Calculated properties

r2SCAN predicts that a Ga atom (bonded to 4 O; 3.36 Å from the defect) at an O vacancy holding two H (charge +2; as one H on metal and a hydroxyl; the missing O was bonded to 2 Ga and 1 Zn; nearest metals Ga at 1.8 Å, Zn at 2.0 Å, Ga at 2.7 Å, Zn at 3.1 Å and Zn at 3.6 Å) in amorphous InGaZnO4 of low density (5.24 g/cm³) (remark: such values missed their lab check; a learned potential made the glass; the sign means little, as η is near 1) has a ⁷¹Ga quadrupolar coupling constant C_Q of 18.5 MHz and a η_Q of 0.95.